Relaxed structures from a DFT study of K on Ga's site in Ga3AlAs4 (P-43m)

They can include metastable forms and reference structures, such as a clean host or a free molecule. Learned potentials proposed many of the starting structures, and made any amorphous part.

A periodic cell (Al6As24Ga17K, charge -2), relaxed in DD-RSH-CAM:
48
Lattice="-5.6712 -5.6712 5.6712 -5.6712 5.6712 5.6712 -5.6712 0 -11.3425" pbc="T T T"
Ga -8.466 -0.07 -8.376
As -9.877 4.182 -7.091
As -9.929 -1.472 -6.975
As -7.02 1.316 -7.04
Ga -8.472 2.682 -5.677
Ga -8.49 -2.972 -5.587
Al -5.685 -0.076 -5.629
Al -11.229 5.604 -5.639
As -9.88 -4.376 -4.205
As -7.097 -1.458 -4.198
As -4.222 1.343 -4.247
As -9.922 1.357 -4.198
As -12.733 4.239 -4.232
K -11.765 -2.314 -3.3
Ga -5.681 2.79 -2.914
Ga -5.674 -2.831 -2.781
Ga -2.793 -0.028 -2.807
Ga -11.324 2.807 -2.82
Ga -8.497 -0.054 -2.718
As -4.233 -1.424 -1.376
As -12.694 1.377 -1.381
As -7.023 1.402 -1.399
As -9.905 4.218 -1.39
As -9.846 -1.439 -1.283
Al -11.249 -0.034 0.046
Al -5.639 -0.012 0.043
Ga -8.478 2.805 0.004
Ga -8.461 -2.855 0.054
As -12.747 -1.478 1.37
As -7.056 4.288 1.362
As -7.092 -1.385 1.467
As -9.926 1.449 1.466
As -4.202 1.351 1.467
Ga -5.625 2.891 2.743
Ga -14.13 -0.074 2.826
Ga -5.717 -2.765 2.91
Ga -8.514 0.025 2.876
As -9.981 -1.478 4.173
As -7.037 1.528 4.167
As -7.027 -4.308 4.301
As -12.729 1.378 4.28
Ga -8.557 -2.896 5.62
Al -5.678 0.089 5.612
Al -11.262 0.008 5.662
Ga -8.484 2.814 5.708
As -7.825 -0.708 6.372
As -10.004 1.507 7.158
Ga -8.559 0.068 8.554

A periodic cell (Al6As24Ga17K, charge -2), relaxed in r2SCAN:
48
Lattice="-5.6712 -5.6712 5.6712 -5.6712 5.6712 5.6712 -5.6712 0 -11.3425" pbc="T T T"
Ga -8.468 -0.066 -8.369
As -9.882 4.174 -7.099
As -9.934 -1.48 -6.984
As -7.033 1.321 -7.039
Ga -8.475 2.68 -5.675
Ga -8.488 -2.968 -5.588
Al -5.694 -0.072 -5.634
As -4.214 1.347 -4.262
As -9.869 -4.374 -4.212
As -7.09 -1.47 -4.187
As -9.923 1.365 -4.188
As -12.734 4.249 -4.223
K -11.749 -2.326 -3.276
Ga -5.665 2.788 -2.915
Ga -5.673 -2.833 -2.764
Ga -2.798 -0.027 -2.817
Ga -11.329 2.803 -2.814
Ga -8.493 -0.059 -2.72
As -4.225 -1.417 -1.369
As -12.702 1.379 -1.384
As -7.032 1.419 -1.414
As -9.906 4.227 -1.401
As -9.837 -1.433 -1.283
Al -16.898 -0.062 0.03
Al -11.252 -0.038 0.045
Al -5.651 -0.004 0.038
Ga -8.489 2.807 -0.001
Ga -8.455 -2.842 0.051
As -12.743 -1.497 1.375
As -7.059 4.282 1.358
As -7.082 -1.395 1.479
As -4.199 1.349 1.463
As -9.934 1.457 1.471
Ga -5.628 2.884 2.74
Ga -14.129 -0.076 2.812
Ga -5.716 -2.781 2.916
Ga -8.514 0.028 2.862
As -9.973 -1.475 4.17
As -7.037 1.525 4.164
As -7.044 -4.313 4.303
As -12.743 1.379 4.279
Ga -8.556 -2.891 5.623
Al -5.677 0.088 5.616
Al -11.265 0.013 5.659
Ga -8.477 2.822 5.708
As -7.814 -0.724 6.393
As -9.997 1.512 7.158
Ga -8.563 0.065 8.553
